Calculated properties

r²SCAN predicts that CsRbPtCl6 [F-43m, #216] has a mean electron mass of 0.83 m_e. PBE gives NaLiNb2O6 [R3, #146] (remark: doubtful: it includes the strain energy of another functional's geometry) an energy of mixing from LiNbO3 and NaNbO3 in the R3c structure of 16.27 meV/atom. PET-OMAD-S (machine-learned potential) gives As substituting for Sb in La5Sb3 [P63/mcm] (1 in 12) a substitution energy of -0.28 eV. PBEsol gives the (110) surface of TaTiSi4 [F222] (4.1 Å film) a mean distance to the nearest neighbour of 2.507 Å, a distance between the film's outermost nuclei of 2.323 Å and a shortest distance between two atoms of 2.467 Å.